Calculated properties

Q: What does LDA give for PbNb$_{2}$GaSb$_{2}$ (space group P$\bar{4}$m2) (fixed GeNb$_{2}$GaSb$_{2}$ cell)?
A: The DOS within ~0.2 eV of E$_{F}$ is 0.352 states/eV per atom.

Q: What does PBEsol give for Mg2Hg2ZnS5 (space group I-4m2)?
A: The lowest zone-center optical phonon frequency (negative if imaginary) is 27.14 1/cm.

Q: What does r2SCAN+SOC give for Ta$_{3}$W$_{2}$Mo (space group P2/m)?
A: The volume is 16.8 Å³/atom.

Q: What does r2SCAN+D3(BJ) give for ZrSSe (space group P3m1)?
A: The a is 3.727 Å, the lattice constant c is 6.010 Å, the mass density is 4.645 g/cm³, the mean NN distance is 2.604 Å, the shortest Zr–X distance (X in the first shell) is 2.560 Å and the longest center-to-vertex distance in the Zr coordination polyhedron is 2.692 Å.

Task: estimate the PBEsol result for RbMg$_{4}$As$_{3}$ (space group P4/mmm).
Answer: lowest zone-center optical phonon frequency (negative if imaginary) 38.73 1/cm

Q: What does SevenNet-0 (machine-learned potential) give for Ba$_{2}$SrGa$_{2}$AsP$_{3}$ (space group Cm) (remark: without LO-TO splitting)?
A: The highest-frequency Γ mode without LO–TO splitting is 264 1/cm.

Task: estimate the rev-vdW-DF2 result for IrO$_{2}$ (space group P4$_{2}$/mnm).
Answer: DOS within ~0.2 eV of E$_{F}$ 0.507 states/eV per atom

Task: estimate the PET-MAD-S 1.6 (machine-learned potential) result for Hg2Zn3STe4 (space group R3m).
Answer: volume 29.3 Å³/atom